DFT results

Pb3SnS2Te2 (space group Cm); PBEsol; effective mass of electrons: 0.13 m_0
monoclinic WPt2Pd2 (space group C2/m, no. 12); GAM; near-Fermi-level density of states (DOS, window half-width ≈ 0.4 eV): 0.731 states/eV per atom
orthorhombic Cu4Ge2Se3S3 (space group Pmm2, no. 25), 1 + 1 superlattice; PET-OMAD-S (machine-learned potential); bulk modulus: 74 GPa
orthorhombic TiRhCu (space group Cmcm, no. 63); PBEsol; near-Fermi-level density of states (DOS, window half-width ≈ 0.4 eV): 0.532 states/eV per atom
Sb2S2Te, two-dimensional crystal, two layers, turned 180°, S over S; rev-vdW-DF2; interlayer binding energy E_b of the two sheets: 0.166 J/m^2
LiCuGeSe3 (space group P1), 2 + 2 superlattice; PBEsol; formation energy from the elements: -0.49 eV/atom
IrCo4 (space group I4/m); SevenNet-l3i5 (machine-learned potential); formation energy from the elements: 0.02 eV/atom
monoclinic LaYIr2AlGa2 (space group Cm, no. 8), 1 + 1 superlattice; HSE06; near-Fermi-level density of states (DOS, window half-width ≈ 0.4 eV): 0.399 states/eV per atom